DFT results

K2AgP (potassium silver phosphide) (Cmcm, #63) | r²SCAN+rVV10 | electron mass (along c): 0.19 m_e | electron mass (along a): 0.72 m_e | electron mass (along b): 0.96 m_e